According to r²SCAN+rVV10, MeOH adsorbed on chlorinated α-Al2O3(0001), with 5.1 terminal Cl and 5.1 bridging OH per nm² (coverage 0.73 per nm², intact) has a closest bonding distance of adsorbate O to surface Al of 2.12 Å, a shortest hydrogen bond donated by surface O-H groups, H···O distance of 1.58 Å, a maximum adsorption-induced C–O bond length change of 0.050 Å, a maximum adsorption-induced O–H bond length change of 0.016 Å and a maximum adsorption-induced C–H bond length change of -0.010 Å.
According to rev-vdW-DF2, adsorbed CF2C(OH)CHC(CF3)OH on the Al/Cu-terminated (001) facet of the η2 phase of CuAl (lattice parameters a > c > b) has a shortest interfacial O–Al bond, adsorbate O to surface Al of 1.94 Å, a shortest interfacial C–Al bond, adsorbate C to surface Al of 2.09 Å, a maximum O-C bond length within the adsorbate of 1.47 Å, a longest C–C bond in the adsorbed species of 1.52 Å and a maximum C-F bond length within the adsorbate of 1.40 Å.